DFT results

We ran SevenNet-l3i5 (machine-learned potential) on rhombohedral PbSnSe2 [R-3m] and found that its ΔEf is -0.50 eV atom⁻¹.

We ran DFT (r2SCAN) on the (11-20) surface plane of rhombohedral CoRu [R-3m] (6.4 Å film) and found that its density of states within about 0.2 eV of the Fermi energy is 1.162 states/eV per atom, its spin polarisation in the vicinity of the Fermi level is -17.15 % and its maximum site-projected spin moment is 1.925 Bohr magnetons.